First-principles data

We ran HSE06 + SOC on an In0.625Al0.0625Ga0.3125As/AlAsSb (Sb content 6.25%) heterostructure (substrate: InP(001)) and found that its CBM of the second layer relative to the first layer is 0.633 eV, its VBM of the first layer relative to the second layer is 0.296 eV, its theoretical band gap Eg of the first layer is 0.630 eV and its theoretical band gap Eg of the second layer is 1.56 eV.
When an AlAsSb (Sb content 25%)/AlAs heterostructure (substrate: AlAs0.75Sb0.25(001)) is calculated with HSE06 + SOC, the CBM of the second layer relative to the first layer is -0.113 eV, the VBM of the first layer relative to the second layer is 0.286 eV, the theoretical band gap Eg of the first layer is 1.62 eV and the theoretical band gap Eg of the second layer is 1.79 eV.
We ran HSE06 + SOC on an InGaAs (In content 43.75%)/InAlAs (In content 25%) heterostructure (substrate: In0.25Al0.75As(001)) and found that its CBM of the second layer relative to the first layer is 0.731 eV, its VBM of the first layer relative to the second layer is 0.455 eV, its theoretical band gap Eg of the first layer is 0.743 eV and its theoretical band gap Eg of the second layer is 1.93 eV.
When a ZnCdSe (Zn content 37.5%)/Cd0.375Mg0.625S0.625Se0.375 heterostructure (substrate: Zn0.625Cd0.375Se(001)) is calculated with HSE06 + SOC, the CBM of the second layer relative to the first layer is 0.548 eV, the VBM of the first layer relative to the second layer is 0.836 eV, the theoretical band gap Eg of the first layer is 1.60 eV and the theoretical band gap Eg of the second layer is 2.99 eV.